First-principles data

Crystal  Symmetry  Case  Method  Remark  Result
decomposition of surface-bound Mo(PF3)4 to surface-bound Mo(PF3)3 and PF3 on silicon-terminated Mo5Si3(110)  -  -  RPBE//rev-vdW-DF2  no saddle was found on the path  barrier along the proposed path, relative to the adsorbed reactant 1.17 eV
hafnium orthosilicate (HfSiO4)  No. 141  fluorine-for-oxygen substitution adjacent to a phosphorus-for-silicon substitution, charge -1, spin 1/2, about C1 symmetry, nucleus: Hf with 8 O at 2.04 to 2.29 Å, 3.46 Å from the atom with the most spin  DD-PBE0 on HSE06 geometries  this charge is never the stable one; the isotropic part lacks core polarization  A_iso(¹⁷⁷Hf) -4.73 MHz; ¹⁷⁷Hf dipolar HFC A_dip (A∥ = A_iso + 2A_dip) -0.19 MHz
hydroxylated α-cristobalite SiO2(101) with 4.9 single silanols per nm²  -  reaction O-Y(MeCp)2* + O3 → O-Y(MeCp)(MeCpO3)* (oxidant's insertion; following O-H* + Y(MeCp)3 → O-Y(MeCp)2* + MeCpH; the grafted Y is bonded to one O and one OH of the surface), 1.63 nm² simulation cell  HSE06-D3(BJ)//r2SCAN+rVV10  not checked against measurements  energy of reaction, from isolated reactants to product -1.25 eV
InAlP2 (P-4m2) with Be on 3.12% of the Al sites (3.4×10²⁰ cm⁻³)  -  ordered alloy, periodic array of neutral dopants, at the undoped r2SCAN lattice, no spin-orbit coupling  r²SCAN  the same calculation in HSE06 missed its lab check  optical effective mass m*_opt (undoped host, rigid bands, same hole concentration) 0.589 m₀; ħω_p (unscreened, undoped host in the RBA, equal hole density) 0.893 eV
metathesis reaction MoO2F2 + SiH(CH3)3 → MoH(O)2F + SiF(CH3)3 in the gas phase  -  -  transition-state theory with Eckart tunneling on r2SCAN-D4//ωB97X-D3(BJ)  not checked against measurements  common logarithm of the high-pressure limiting rate coefficient in cm³ molecule⁻¹ s⁻¹ at 100 °C -21.0; common logarithm of the high-pressure limiting rate coefficient in cm³ molecule⁻¹ s⁻¹ at 200 °C -19.7; common logarithm of the high-pressure limiting rate coefficient in cm³ molecule⁻¹ s⁻¹ at 300 °C -18.8; common logarithm of the high-pressure limiting rate coefficient in cm³ molecule⁻¹ s⁻¹ at 400 °C -18.2
wurtzite zinc(II) oxide  No. 186  chromium-for-zinc substitution, defect conc. 1E20/cm3, q = +2, 2 unpaired e⁻, excl. free-carrier scattering  r2SCAN + T-matrix and Boltzmann transport  this method missed its lab check on dopants that give free carriers; the defect's scattering is probably a little low; leaves out scattering by the defect's spin or reorientation  κL (⊥ c, 300 K) 35.6 W/mK; κph(300 K) along c 38.0 W/mK
titanium monoaluminide (TiAl)  No. 123  chlorine interstitial defect, HCl/H2 atmosphere at 1 bar per gas, in the absence of compound formation  PBEsol on rescaled r2SCAN geometries  not checked against measurements; run without spin, though r2SCAN would give the crystal moments  log10 of the equilibrium concentration of dissolved Cl in atoms per host atom at 100 °C -39.6; log10 of the equilibrium concentration of dissolved Cl in atoms per host atom at 400 °C -24.4; log10 of the equilibrium concentration of dissolved Cl in atoms per host atom at 800 °C -17.2
hydroxylated (001) surface of monoclinic ZrO2 with 7.5 bridging OH groups per nm²  -  band of the symmetric Zr-O stretch of OH bonded to Hf and two Zr (one mode per cell) at the reacting site after the step O-H* + HfCl4 → O-HfCl3* + HCl, slab model with a cell area of 1.1 nm²  PBEsol  such values missed their lab check in r2SCAN+rVV10; the product may have lower forms; less sure, as it couples to atoms that were held  harmonic wavenumber 395 cm^-1
initially bare GaN(10-10), after replacing 2 N by 3 O at 3.0 places per nm²  -  reaction 2 N(surface) + 3/2 O2(g) → 3 O(surface) + N2(g), in-plane supercell area: 0.99 nm2  r2SCAN+rVV10  not checked against measurements  average reaction energy from zero to this coverage -8.55 eV
amorphous ternary oxide containing gallium and zinc in a mole ratio of 5 to 1  -  O atom (neighbours Ga at 1.91 Å (which has 5 O), Ga at 1.92 Å (5 O), Zn at 2.02 Å (5 O); 2.94 Å from the defect) at an O vacancy (charge 0; the missing O was bonded to 2 Ga and 2 Zn; nearest metals Ga at 1.5 Å, Ga at 1.7 Å, Zn at 2.5 Å, Zn at 2.6 Å and Ga at 3.3 Å), 1 eV line broadening, absolute energy scale set by the measured peak of ZnO  r2SCAN with a full core hole  such values missed their lab check; a learned potential made the glass  O K-edge absorption threshold (taken at a cross-section of 0.25 Mb) 531.99 eV; O K-edge XAS intensity-weighted average energy (IWAE, 528–548 eV) 538.90 eV; O K-edge XAS peak position (1st of 3 peaks) 534.9 eV; energy position of oxygen K-edge XANES peak 2 of 3 539.8 eV; O K-edge absorption peak energy (3rd of 3 peaks) 542.0 eV
amorphous ternary oxide containing indium and gallium in a mole ratio of 1 to 1  -  O atom (neighbours Ga at 1.90 Å (which has 4 O), Ga at 1.93 Å (4 O), Ga at 1.98 Å (5 O); 2.38 Å from the defect) at an O vacancy (charge 0; the missing O was bonded to 3 Ga; nearest metals Ga at 1.5 Å, Ga at 1.6 Å, Ga at 2.4 Å, In at 3.4 Å and Ga at 3.4 Å), 1 eV line broadening, absolute energy scale set by the measured peak of ZnO  LAK with a full core hole on r2SCAN geometries  such values missed their lab check; a learned potential made the glass  O K-edge absorption threshold (taken at a cross-section of 0.25 Mb) 532.53 eV; O K-edge XAS intensity-weighted average energy (IWAE, 528–548 eV) 538.39 eV; energy of the sole O K-edge XANES peak 535.7 eV
fluorinated m-HfO2(-111) slab with F coverage of 18.3 nm⁻²  -  recoil ejection of F from the surface, outermost F atom with 1 F-Hf bond to the surface, recoil along the outward surface normal, 1.31 nm² cell, 0 K  r²SCAN  not checked against measurements  unrelaxed removal energy of neutral F (all atoms fixed) 7.15 eV
bare MgO(100) surface  -  one impact of a neutral 50 eV Ar atom, normal incidence, aimed 0.1 Å from the highest atom (O), path passing 0.09 Å from O at the top and 0.10 Å from Mg 2.1 Å below the top, slab at 0 K  r2SCAN molecular dynamics  not checked against measurements; one trajectory, not a mean  number of target bonds broken and not re-formed 0.00
wurtzite AlN  P63mc  interstitial Mg, neutral, 1e20 defects/cm³  PBEsol (partly with r2SCAN force constants) + T-matrix and Boltzmann transport  the same calculation in r2SCAN missed its lab check  average rate of phonon scattering by defects at 2 THz from bond-stiffness changes alone 1.8 ns⁻¹; average rate of phonon scattering by defects at 3 THz from bond-stiffness changes alone 13 ns⁻¹; average rate of phonon scattering by defects at 4 THz from bond-stiffness changes alone 130 ns⁻¹; average rate of phonon scattering by defects at 6 THz from bond-stiffness changes alone 200 ns⁻¹; average rate of phonon scattering by defects at 8 THz from bond-stiffness changes alone 240 ns⁻¹; average rate of phonon scattering by defects at 12 THz from bond-stiffness changes alone 260 ns⁻¹
scandium trialuminide (Al3Sc)  No. 221  substitutional W solute on the Al site at a coherent (111) twin boundary, mirror twin, relative to the corresponding bulk site  RPBE on rescaled r2SCAN geometries (VASP)  not checked against measurements  E_site at d = 0.0 Å from the fault center (neighbors: 8 Al, 4 Sc) -0.088 eV; E_site at d = 2.3 Å from the fault center (neighbors: 8 Al, 4 Sc) -0.034 eV
TiSi  Pnma  I migration by the interstitial mechanism, at rest I takes a site of Si and pushes that atom out  PBEsol on rescaled r2SCAN geometries  not checked against measurements; the lowest interstitial has a host atom off its site, which may take a high barrier to reach; in the undisturbed crystal it would dissolve less, bind to vacancies much more strongly and perhaps move faster; the small cell strains the interstitial, raising its energy; the small cell strains the saddle, raising its energy  activation energy for migration along [100] neglecting zero-point energy 2.09 eV; migration energy Em along [100] including r2SCAN ZPE 2.08 eV
intralayer interstitial Ti_i in unsupported monolayer TiS3  -  -  HSE06  depends on the cell's size; the same atoms are lower as another defect; not checked against measurements  binding energy of the free neutral atom to the sheet (positive if bound) 4.45 eV
bixbyite In2O3  Ia-3  Zn on In's site next to a vacancy of In, on the In site with 6 O neighbours at a mean 2.18 Å and the In site with 6 O neighbours at a mean 2.19 Å, net spin 4 μB at charge +2 and 3 μB at charge +1  DD-r2SCAN  the same atoms are lower as another defect; the spin is unsure; such values missed their lab check  reorganisation energy λ for q = +2, starting at the q = +1 equilibrium geometry 1.03 eV; mean number of phonons emitted (Huang–Rhys factor) on relaxing in charge state +2 from the charge +1 geometry 33; effective mode energy in charge state +2, one-dimensional +2/+1 configuration coordinate 27 meV; reorganisation energy λ for q = +1, starting at the q = +2 equilibrium geometry 1.16 eV; mean number of phonons emitted (Huang–Rhys factor) on relaxing in charge state +1 from the charge +2 geometry 34; effective mode energy in charge state +1, one-dimensional +2/+1 configuration coordinate 30 meV
initially bare α-Al2O3(1-102), after adsorbing 0.8 HBr per nm²  -  reaction HBr(g) → HBr(surface, split or whole), 1.22 nm² cell  r2SCAN+rVV10  not checked against measurements  average reaction energy from zero to this coverage -2.05 eV
HfO2 in the tetragonal P42/nmc structure with Mg replacing 6.25% of the cations, charge-balanced by vacancies on 3.12% of the O sites  -  lattice-matched to the polar phase's (001) plane under -2% biaxial strain, own minimum-energy orientation, cation disorder from a single Hf30Mg2O62 SQS  r²SCAN  the same calculation in r2SCAN+rVV10 missed its lab check; the tetragonal cell is distorted, and is tetragonal only on average  average low-frequency dielectric constant at constant strain 30.6; out-of-plane static k value at fixed strain (4-fold axis perpendicular to the film plane) 19.2; smallest eigenvalue of the static εr tensor at zero strain change 19.1; middle principal static relative permittivity at fixed strain 32.4; maximum principal value of the clamped static dielectric tensor (constant strain) 40.4
Ru(CH3)Cp(CO)2 adsorbed on Ru(0001) precovered with 7.5 CO per nm²  -  1.59 nm² cell  optB88-vdW//rev-vdW-DF2  the same calculation in rev-vdW-DF2 missed its lab check on clean surfaces; it may split as it lands  E_ads − E_ads(clean surface), positive if weaker 0.42 eV
Ge(111), with one H on each top Ge atom  -  etch step (*Ge)GeHCl2 + H2O(g) → *GeH + GeHCl2(OH)(g) (H2O breaking the last Ge-Ge back bond), 1.25 nm² cell  r2SCAN+rVV10  -  Ge-O distance at the transition state (a bond that the reaction forms) 1.94 Å; Ge-H distance at the transition state (a bond that the reaction forms) 2.09 Å; oxygen–hydrogen separation in the transition state for the bond that breaks 1.05 Å; scissile Ge–Ge bond length in the transition-state geometry 3.25 Å
polar orthorhombic (Pca21) Hf0.75Zr0.25O2 with Gd on 12.5% of the cation sites and compensating vacancies on 3.12% of the O sites  -  stress-free, one quasi-random Hf21Zr7Gd4O62 cell  LDA  not checked against measurements  lattice parameter a 5.204 Å; unit-cell parameter b 5.033 Å; c-axis lattice constant 5.078 Å
interstitial F at the metastable form of the coincidence interface of Si-terminated NiSi2(111) with N-terminated TiN(111)  -  one solute atom per 0.88 nm², matched at 7:12 surface cells, rotated by 10.9°, TiN strained by -2.8% and -2.8%  PBEsol  the same calculation in r2SCAN missed its lab check; an idealized interface, with no sites tried inside the TiN; the clean interface may be only metastable; the fracture surfaces are metastable; the conductor would break within itself first  Rice-Wang strengthening energy per solute atom (positive = strengthening, negative = embrittling), solute remaining on the TiN surface -1.22 eV
gaseous SbO2  -  name: antimony dioxide  binary-encounter-Bethe (BEB) theory on G0W0 levels//ωB97X-D3(BJ)  not checked against measurements  total ionisation cross section σ_ion for 12 eV electrons 0.194 Å²; total ionisation cross section σ_ion for 15 eV electrons 1.07 Å²; total ionisation cross section σ_ion for 20 eV electrons 2.68 Å²; total ionisation cross section σ_ion for 30 eV electrons 4.89 Å²; total ionisation cross section σ_ion for 50 eV electrons 6.81 Å²; total ionisation cross section σ_ion for 70 eV electrons 7.31 Å²
loss of H⁺ and H2O from [In(C2HO4)(H2O)5]²⁺ to give [In(C2O4)(H2O)4]⁺ in aqueous solution  -  ligand, in any protonation state: oxalate  r2SCAN-D4/SMD//B3LYP-D4 with no outer waters and a literature proton hydration energy  the same calculation in ωB97M-V/SMD missed its lab check; the method's mean absolute error on like measurements is 4.0 log units  ionisation constant pKa at 25 °C -5.0
gaseous CoF2(NH2)  -  name: amidodifluorocobalt  binary-encounter-Bethe (BEB) theory on G0W0 levels//ωB97X-D3(BJ)  not checked against measurements  total ionisation cross section σ_ion for 12 eV electrons 0.0422 Å²; total ionisation cross section σ_ion for 15 eV electrons 0.433 Å²; total ionisation cross section σ_ion for 20 eV electrons 1.87 Å²; total ionisation cross section σ_ion for 30 eV electrons 4.26 Å²; total ionisation cross section σ_ion for 50 eV electrons 6.80 Å²; total ionisation cross section σ_ion for 70 eV electrons 7.83 Å²
polar orthorhombic (Pca21) ZrO2 with Sc on 6.25% of the cation sites and Cl on 3.12% of the anion sites  -  stress-free, one quasi-random Zr30Sc2O62Cl2 cell, uniform polarization reversal through the tetragonal structure  r2SCAN+rVV10  -  average anion displacement relative to the cations 0.588 Å; effective anion charge averaged over the switching path -1.87 e
Si2N2O  Cmc21  vacancy of Si, in its lowest form at each charge  DD-r2SCAN  not checked against measurements  P_min (q = 0), lowest principal value of the elastic dipole tensor Pij (P > 0 for expansion) -29.1 eV; intermediate principal elastic dipole component, charge 0 (sign convention: positive = expansive) -5.2 eV; maximum eigenvalue of the elastic dipole tensor Pij for q = 0 (positive = expansive) 10.1 eV
Ru2Al3  No. 139  freestanding 1.86 nm thick membrane with (101) surface orientation, made, 31-layer slab, Al-terminated on both sides, outermost Al–Al interlayer spacing 0.58 Å before relaxation  PBEsol + non-self-consistent spin-orbit coupling on rescaled r2SCAN geometries  -  electronic density of states at the Fermi energy, N(EF) 0.385 states/(eV atom)
aqueous-phase reaction between H3PO4 and Si(SiH3)3(NHSiH3) giving Si(SiH3)3(OP(O)(OH)2) and SiH3(NH2)  -  undissociated solutes at 1 mol L⁻¹ in pure water, no explicit solvent molecules  DLPNO-CCSD(T)/CBS//B3LYP-D4 plus ωB97M-V/SMD solvation  checked against only a few measurements  free-energy change ΔG from reactants to products at 25 °C -24.9 kJ/mol
the reaction TiCp2* → Ti(Cp)* + (Cp)* on Si-terminated C49-TiSi2(021) (axes a < c < b)  -  -  harmonic transition-state theory on r2SCAN+rVV10//rev-vdW-DF2  the same calculation in rev-vdW-DF2 missed its lab check on barriers; the surface itself rearranges  log10 of the forward rate coefficient in s⁻¹ at 200 °C 6.0; log10 of the forward rate coefficient in s⁻¹ at 300 °C 7.4; log10 of the forward rate coefficient in s⁻¹ at 400 °C 8.4